First-principles data

compound & symmetry & case & method & remark & result \\
\hline
amorphous In-Ga oxide (In:Ga = 2:1) & - & H atom (neighbours Ga at 1.54 Å (which has 3 O); nearest O at 2.46 and 2.53 Å) at interstitial H (charge -1; as H on metal; nearest metals Ga at 1.5 Å, Ga at 2.6 Å, Ga at 2.9 Å, In at 2.9 Å and In at 3.3 Å) & LAK on r²SCAN geometries & such values missed their lab check, which had only other elements; a learned potential made the glass; usually not the lowest form at this charge; includes a lasting rearrangement of the glass & quadrupole coupling C_Q of ²H 0.083 MHz; field-gradient asymmetry η 0.04 \\
cyclo[CH(SiI)CHCHCHCH](ads) → Cp(ads) + SiI(ads) on the Si-terminated (111) surface of C54-TiSi$_{2}$ & - & - & optB88-vdW//rev-vdW-DF2 & the same calculation in rev-vdW-DF2 missed its lab check & activation barrier from the adsorbed reactant 0.64 eV \\
amorphous Si$_{3}$N$_{4}$ with surface densities of 4.3 NH$_{2}$ and 4.3 NH per nm² & - & reaction N-H* + Ru(EtCp)2 → N-Ru(EtCp)* + EtCpH (Ru(EtCp)2 = bis(ethylcyclopentadienyl)ruthenium) at a full inhibitor layer of trichloro(propyl)silane (bound by Si(nPr)Cl3 + H* → SiC3H7Cl2* + HCl; 2.6 per nm²), cell footprint 1.16 nm² & HSE06-D3(BJ)//r²SCAN+rVV10 & not checked against measurements; its edge-sharing tetrahedra may be unusually reactive; one patch of a glass that a learned potential made; the slab has a lower form & reaction energy (from the separated reactants to the adsorbed products) 2.29 eV; reaction energy (from the separated reactants to the separated products) 2.23 eV \\
alpha-Al$_{2}$O$_{3}$ & - & substitutional nitrogen on the oxygen site, charge +2, spin 1/2, about C1 symmetry, nucleus: Al with 5 O at 1.85 to 1.99 Å and 1 N at 1.96 Å, 1.96 Å from the atom with the most spin & PBEsol on HSE06 geometries & the isotropic part lacks core polarization & isotropic ²⁷Al hyperfine coupling a -17.3 MHz; axial ²⁷Al hyperfine coupling b (A∥ = a + 2b) 0.52 MHz \\
Cu & No. 225 & isolated 1.39 nm thick (110) slab, 11-monolayer film, J ∥ [1-10], 300 K & RPBE on rescaled r²SCAN geometries & not checked against measurements & ballistic conductance per width (Fermi level shifted by -0.2 eV) 20.6 G₀/nm; ballistic conductance per width (Fermi level shifted by -0.1 eV) 20.6 G₀/nm; ballistic conductance per width (Fermi level shifted by +0.1 eV) 20.9 G₀/nm; ballistic conductance per width (Fermi level shifted by +0.2 eV) 21.5 G₀/nm \\
amorphous MoO$_{3}$ slab model of molybdenum native oxide with 4.1 OH/nm² compared to an amorphous SiO$_{2}$ slab with 4.1 OH/nm² & - & initial uptake of MoCl5 after the inhibitor trimethoxy(propyl)silane (100 Pa; a layer with a one-molecule gap in each cell wherever it stays), precursor partial pressure 10 Pa & transition-state theory on HSE06-D3(BJ)//r²SCAN+rVV10 (no better than guessing on published processes) & r2SCAN+rVV10 missed its lab check on sticking probabilities; first steps on ideal surfaces, not a film's selectivity; one patch of a glass that a learned potential made; the limits are for a further step that takes 1 s or no time; the slab has a lower form; this approach missed its lab check on selectivity; uptake on SiO2 may be too low; uptake on oxidised Mo is rough & lower limit of log10 of the uptake rate on oxidised Mo over that on SiO2 (250 °C) -4.1; lower limit of log10 of the uptake rate on oxidised Mo over that on SiO2 (400 °C) -3.3; lower limit of log10 of the uptake rate on oxidised Mo over that on SiO2 (550 °C) -2.7; upper limit of log10 of the uptake rate on oxidised Mo over that on SiO2 (250 °C) -1.7; upper limit of log10 of the uptake rate on oxidised Mo over that on SiO2 (400 °C) -1.5; upper limit of log10 of the uptake rate on oxidised Mo over that on SiO2 (550 °C) -1.2 \\
bixbyite-type In$_{2}$O$_{3}$(111) with 0.6 HCl per nm² adsorbed on the clean surface & - & reaction HCl(g) → HCl(surface, split or whole), simulation cell with a 1.78 nm² cross-section parallel to the surface & r²SCAN+rVV10 & not checked against measurements & mean reaction energy (from zero up to this coverage) -2.81 eV \\
cubic SrTiO$_{3}$ & No. 221 & substitutional gallium on the strontium site & HSE06 hybrid DFT & this method missed its lab check & highest stable charge 1 e; lowest stable charge -1 e \\
H interstitial in amorphous In-Ga-Zn-O (In:Ga:Zn = 3:1:1) & - & - & r2SCAN meta-GGA & a learned potential made the glass; not checked against measurements; the RPA puts such levels lower in energy & standard deviation over samples of the transition level (+1/-1, between each charge's most stable site, counting only the hydride at -1) 0.10 eV \\
Ti-site co-substituted SrTiO$_{3}$ perovskite (1 Al + 1 Nb, 8-f.u. cell) & - & Pm-symmetry configuration, lowest in energy of those found, stress σ = 0, pseudocubic directions with c ≥ b ≥ a & r²SCAN+rVV10 & not checked against measurements & lattice constant a 3.889 Å; lattice constant b 3.889 Å; lattice constant c 3.906 Å; volume per formula unit 59.08 Å³; mean bond angle at the anions that join octahedra 173.0 degrees \\
Ir & No. 225 & fluorine substitutional & r²SCAN + defect scattering theory & - & residual resistivity in the dilute limit 4.87 μΩ cm per at.% \\
AlN(0001) with 3/4 ML NH$_{2}$ and 1/4 ML NH$_{3}$ on the top-layer Al atoms & - & reaction N-H* + Ru(PhEt)(Et-chd) → N-Ru(Et-chd)(PhEt·H)* (Ru(PhEt)(Et-chd) = (1-ethyl-1,4-cyclohexadiene)(ethylbenzene)ruthenium), cell footprint 1.00 nm² & HSE06-D3(BJ)//r²SCAN+rVV10 & not checked against measurements; includes a surface proton's move; the polar slab has an unscreened field & reaction energy (from the separated reactants to the adsorbed products) 0.90 eV \\
an isolated pair of neutral Kr and Hg atoms & - & lowest electronic state found, head-on collision, by centre-of-mass energy & scalar-relativistic r²SCAN & not checked against measurements & distance of closest approach (at 1000 eV) 0.713 Å; distance of closest approach (at 3000 eV) 0.519 Å \\
B penetration into Mo(110) & - & 1.8 B atoms/nm², from the lowest-energy site within 2.15 Å below the surface to the lowest-energy site at a depth of 2.15–4.3 Å & rev-vdW-DF2 + harmonic transition-state theory & not checked against measurements & log10 of the rate constant in s⁻¹ (200 °C) -4.4; log10 of the rate constant in s⁻¹ (300 °C) -1.3; log10 of the rate constant in s⁻¹ (400 °C) 0.9 \\
Mn substitution for Si at the (011) TB in MnP-type NiSi & - & 1 solute atom per 0.66 nm² & r2SCAN meta-GGA & not checked against measurements & Rice-Wang change in the work of separation per solute atom (negative if embrittling) (solute at its most stable site on either fracture surface) -0.56 eV; change in the work of separation per area (solute at its most stable site on either fracture surface) -0.14 J/m²; free-surface segregation energy from a substitutional site in bulk NiSi (negative if bound) (solute at its most stable site on either fracture surface) -0.44 eV \\
indium zinc oxide (amorphous, 5 In per 1 Zn) & - & O atom (bonded to 2 In and 2 Zn; 2.93 Å from the defect) at an O vacancy (charge +2; the missing O was bonded to 4 In; nearest metals In at 2.1 Å, In at 2.2 Å, In at 2.4 Å, In at 2.8 Å and In at 3.6 Å) & r2SCAN meta-GGA & such values missed their lab check; a learned potential made the glass & quadrupole coupling C_Q of ¹⁷O -2.91 MHz; field-gradient asymmetry η 0.58 \\
peroxide state of self-trapped holes (charge +2) in amorphous Ga-Zn oxide with cation ratio Ga:Zn = 1:1 & - & localized within a few Å of a VBM O site, initial d(O–Zn) = 1.89, 1.90, 1.91 Å, E$_{F}$ = E$_{CBM}$, vs. the pristine film & HISS & a learned potential made the glass; not checked against measurements, and a related check on crystals missed; one site in one model & formation energy (charge +2) 5.72 eV \\
thermal ALD of NiSi2 on Si-terminated NiSi2(111) from Ni(dmap)2, then SiH3N(CH3)2 & - & doses: 10 Pa for 2 s then 100 Pa for 10 s, with 5 s purges, dmap: 1-dimethylamino-2-propoxide & a mean-field microkinetic model on rev-vdW-DF2 (worse than guessing on published processes) & this model missed its lab check; growth from the precursor alone may be false; the model has no sink for the precursor's carbon, so any that stays limits growth; saturation is unsure, as dense layers rebuild the surface; no growth of NiSi2, with solid SiO2 favoured; that may be false, as this functional puts deposition too far uphill; not yet steady & net Ni growth per cycle (100 °C) 0.00 atoms/nm²; net Si growth per cycle (100 °C) 0.00 atoms/nm² \\
adsorbate-free Ru(0001) & - & W atom (in F5W; bonded to 5 F, and to Ru of the surface) of the adsorbed product of the step WF6 → WF5* + F*, coverage 0.99 × 10¹⁴ cm⁻² & r²SCAN ΔSCF on r²SCAN+rVV10 geometries & not checked against measurements; the product may have lower forms; less sure for a transition metal in a compound & core-level W 4f7/2 binding-energy shift (relative to W bonded to 6 F in gaseous WF6, after adding the adsorbate-free surface's work function) -7.17 eV; initial-state part of the W 4f7/2 shift (relative to W bonded to 6 F in gaseous WF6, after adding the adsorbate-free surface's work function) -2.91 eV; final-state (screening) part of the W 4f7/2 shift (relative to W bonded to 6 F in gaseous WF6, after adding the adsorbate-free surface's work function) -4.26 eV \\
Ca-doped tetragonal (P42/nmc) Hf$_{0.5}$Zr$_{0.5}$O$_{2}$ with Ca on 6.25% of cation sites and compensating vacancies on 3.12% of O sites & - & on a (111) polar-phase template at 0% epitaxial strain, in its own energetically favored orientation, one Hf$_{15}$Zr$_{15}$Ca$_{2}$O$_{62}$ quasirandom configuration & DFT-LDA & the same calculation in r2SCAN+rVV10 missed its lab check; the tetragonal cell is distorted, and is tetragonal only on average & mean static permittivity (at fixed strain) 34.0; static permittivity normal to the film (at fixed strain, with its fourfold axis at about 55° to the film's normal) 29.2; lowest principal static permittivity (at fixed strain) 26.8; middle principal static permittivity (at fixed strain) 29.8; highest principal static permittivity (at fixed strain) 45.4 \\
the reaction Ti(CH3CH(CH2)CH3)I3* → Ti(CH3C(CH2)CH3)I3* + H* on Al-terminated Al3Ti(110) & - & - & rev-vdW-DF2 & further bonds break past the saddle & C-H distance in the transition state (breaking bond) 1.85 Å; magnitude of the transition state's imaginary frequency (rigid slab) 627 cm-1; net Bader charge on the adsorbate in the transition state -1.84 e; zero-point correction to the forward barrier -0.23 eV \\
gas-phase reaction GeHF3 → GeHF2 + F & - & - & CCSD(T)//PBE0-D3(BJ) & - & bond dissociation enthalpy at 298 K 540.7 kJ/mol \\
yttrium copper antimonide YCuSb$_{2}$ & No. 129 & after r2SCAN structural relaxation & PBEsol + Boltzmann transport with a constant relaxation time & the same calculation in r2SCAN missed its lab check on Hall coefficients for a constant mean free path; the mean Hall coefficient's sign depends on the scattering that is assumed; so anisotropic that a polycrystal's value can lie far from the mean & ordinary weak-field Hall coefficient at 295 K (negative if electron-like) (field along a) -4.58 ×10⁻¹⁰ m³/C; ordinary weak-field Hall coefficient at 295 K (negative if electron-like) (field along c) 0.868 ×10⁻¹⁰ m³/C; ordinary weak-field Hall coefficient at 295 K (negative if electron-like) (averaged over directions) -2.77 ×10⁻¹⁰ m³/C \\
amorphous ZrSiO4 & - & reaction Zr-O + H2O → Zr-OH + H-O of one molecule with one Zr-O bond, at one 2.02 Å bond picked for a low product, with the attacked Zr bonded to 6 O, and the leaving O to 3 Zr at angles of 92° and 159° to the bond & r²SCAN on r²SCAN+rVV10 geometries & not checked against measurements; a learned potential made the glass; other bonds change too; the search is unsure in glasses with a metal & energy of the molecule beside the bond before it reacts (relative to the free gas and the empty glass) -0.91 eV \\